DFT results

Experimentally, In (face-centred tetragonal, I4/mmm) has a density of 7.3 g/cm³ (293 K). Within DFT-PBE, indium in Fm-3m, no. 225 is found to have an a of 4.801 angstrom, a theoretical density of 6.893 g/cc, a ⟨d<sub>NN</sub>⟩ of 3.395 angstrom and an avg. distance from In to its 12 NNs of 3.395 angstrom.
Within DFT-PBEsol, orthorhombic platinum silicide (001) (11.9 Å film) is found to have an electronic density of states near the Fermi level (within about 0.2 eV) of 0.318 states/eV per atom.
A neutral phosphorus-on-arsenic antisite (next to 1 Al and 3 Ga) in ordered Ga<sub>0.75</sub>Al<sub>0.25</sub>P<sub>0.25</sub>As<sub>0.75</sub> in R3m, no. 160 (32-atom cell) was studied in DFT-PBEsol, where its average outward movement of the atoms coordinating the defect site equals -0.057 angstrom and its maximum host-atom displacement equals 0.076 angstrom.
Within DFT-PBE, ordered In<sub>0.125</sub>Ga<sub>0.375</sub>Al<sub>0.5</sub>P<sub>0.75</sub>As<sub>0.25</sub> in Cm, no. 8 is found to have a computed band gap E<sub>g</sub> of 1.3 eV.